First-principles data

At the r²SCAN+rVV10 level, a free-standing (110) film of 8 cation layers cut from monoclinic (P21/c) HfO2 (with 2 H2O taken up on each face per 38 Å² cell) (remark: not checked against measurements; sensitive to the arrangement of H) shows an abs. face-to-face vacuum-level offset of 0.01 eV and a Δ(E_vac − E_VBM) relative to the bare film (bulk VBM, mean of the two faces) of -0.45 eV. At the r²SCAN on r²SCAN+rVV10 geometries level, a C atom (bonded to O and 2 C; C-O 1.23 Å, C-C 1.43 to 1.54 Å) of gaseous hexafluoroacetylacetone (enol) (Hhfac) (isolated molecular species) shows a Bader charge on C in the ground state of 0.90 e and a Bader charge of C with the core hole (hole charge included) of -0.17 e.